First-principles data

We ran LAK on orthorhombic SrPdIn2 in Cmcm, #63 (DFT-r2SCAN optimised structure, a0 < c0 < b0) and found that its specific Sharvin conductance, (111) plane is 0.399 ×10¹⁵ S/m².

We ran DFT-HSE06 on La2Pd2In in P4/mbm (r2SCAN structure) and found that its specific Sharvin conductance, (001) plane is 0.367 ×10¹⁵ S/m², its specific Sharvin conductance, (100) plane is 0.367 ×10¹⁵ S/m², its specific Sharvin conductance, (110) plane is 0.370 ×10¹⁵ S/m², its specific Sharvin conductance, (101) plane is 0.386 ×10¹⁵ S/m² and its specific Sharvin conductance, (111) plane is 0.395 ×10¹⁵ S/m².

We ran DFT-r2SCAN on IrSn4 in I41/acd (r2SCAN structure) and found that its specific Sharvin conductance, (001) plane is 0.270 ×10¹⁵ S/m², its specific Sharvin conductance, (100) plane is 0.340 ×10¹⁵ S/m², its specific Sharvin conductance, (110) plane is 0.351 ×10¹⁵ S/m², its specific Sharvin conductance, (101) plane is 0.341 ×10¹⁵ S/m² and its specific Sharvin conductance, (111) plane is 0.351 ×10¹⁵ S/m².

When tetragonal TaPd in P4/nmm, #129 (crystal structure from r2SCAN) is calculated with DFT-HSE06, the specific Sharvin conductance, (001) plane is 0.380 ×10¹⁵ S/m², the specific Sharvin conductance, (100) plane is 0.679 ×10¹⁵ S/m², the specific Sharvin conductance, (110) plane is 0.645 ×10¹⁵ S/m², the specific Sharvin conductance, (101) plane is 0.619 ×10¹⁵ S/m² and the specific Sharvin conductance, (111) plane is 0.623 ×10¹⁵ S/m².